Simulation summary

AgF2, (010) film, about 11 Å thick, with I for the outermost F; PBEsol; mean distance to the nearest neighbour: 2.230 Å; height between the outermost atoms: 12.36 Å; distance from a replaced site to the nearest atom of the rest of the film: 2.620 Å
Mn3TeO8 in P2, no. 3; PBEsol; density of states within about 0.4 eV of the Fermi level: 0.311 states/eV per atom; spin polarisation near the Fermi level: -1.14 %; largest spin moment on one atom: 2.691 μB
Nb8Fe2PdSb4 in C2, no. 5, Mo on the Nb site, sublattice concentration 1/16; r2SCAN; density of states within about 0.4 eV of the Fermi level: 0.720 states/eV per atom
NaAlP2Se6, As on the P site in a sheet, x_As = 25%; PBEsol; ionization potential: 6.07 eV
BeZnTe2 in P3m1, no. 156; DSH; computed widest gap near the Fermi level: 2.928 eV; computed gap between filled and empty levels: 2.928 eV
(100)-oriented MnAu2Ag surface in I-4m2, no. 119, 4.0 Å thick film; HSEsol; net magnetic moment: 1.22 μB per atom
K2BaThS4 in P2/m, no. 10, neutral Ba vacancy, vs. pure elements, 32 atoms/cell; PBEsol; formation energy: 7.44 eV
Zr3S4Se2 in P-3m1, no. 164, P on the Se site, sublattice concentration 1/14; HSE06+D3(BJ) (remark: doubtful: it includes the strain energy of another functional's geometry); substitution energy: 2.70 eV
YSI in Pmmn, no. 59, nanosheet, 2 monolayers; SevenNet-0+D3(BJ) (machine-learned potential); cleavage energy: 0.23 J/m²
(110)-oriented Rh4Co5 surface in I4/mmm, no. 139, 10.8 Å thick film; HSE06; density of states within about 0.2 eV of the Fermi level: 0.431 states/eV per atom; spin polarisation near the Fermi level: -51.39 %; largest spin moment on one atom: 2.273 μB
PdP2S6 in C2, no. 5, nanosheet, 3 monolayers; rVV10; computed smallest direct gap: 0.748 eV
millerite (NiS) in R3m, no. 160, (11-20) facet, 9.4 Å thick film; r2SCAN; surface energy: 0.68 J/m²
AgAlO2 in Pna21, Se substituting for Al, 1 in 8; PBEsol+D3; computed widest gap near the Fermi level: 0.853 eV; computed gap between filled and empty levels: 0.000 eV [expt.: undoped AgAlO2 (orthorhombic β, Pna21): band gap = 2.95 eV]
Ti8Ta6Al in R-3, no. 148; PBEsol (remark: without LO-TO splitting); highest zone-center phonon frequency: 326 cm⁻¹
Fe3GeTe2 in P6_3/mmc, no. 194, neutral Te vacancy, vs. pure elements, 36 atoms/cell; SevenNet-l3i5 (machine-learned potential) (remark: doubtful: it includes the strain energy of another functional's geometry); formation energy: 1.79 eV
TlCuBiCl6 in C2, (100) surface, 3.5 Å film; PBEsol; ionization potential: 6.22 eV
brownmillerite Ca2Al2O5, Zr on the Ca site, sublattice concentration 1/8; LDA; computed widest gap near the Fermi level: 3.048 eV; computed gap between filled and empty levels: 0.000 eV
ZrNb3CN3 in P3m1, no. 156, O on the N site (site 1 of 3), sublattice concentration 1/12; PBEsol; substitution energy: -1.16 eV
IrRhZn4Si2 in P-6m2, no. 187; r2SCAN; lattice constant a: 4.039 Å; lattice constant c: 8.242 Å; density: 8.741 g/cm³; mean distance to the nearest neighbour: 2.479 Å; shortest distance between two atoms: 2.332 Å
(100)-oriented YFe2BSi surface in I4mm, no. 107, 7.4 Å thick film; r2SCAN; mean distance to the nearest neighbour: 2.257 Å; distance between the film's outermost nuclei: 5.783 Å; shortest distance between two atoms: 2.099 Å
(010)-oriented Sc6GeTe5 surface in C2/m, no. 12, 12.2 Å thick film; PBEsol; surface energy: 0.71 J/m²
In2Ga3P4As in Cm; r²SCAN+SOC; mean electron effective mass: 0.09 electron masses
WFePd6 in P4/mmm, neutral Pd vacancy (next to 4 Fe and 8 Pd), 32-atom cell, from the pure elements; vdW-DF2 (remark: doubtful: it includes the strain energy of another functional's geometry); formation energy: 0.52 eV
NbTi5Si6 in Immm, neutral C interstitial, 24-atom cell; PBEsol (remark: doubtful: the average over energy may be far from the value at the Fermi level itself, and can even change the other way); density of states within about 0.4 eV of the Fermi level: 0.608 states/eV per atom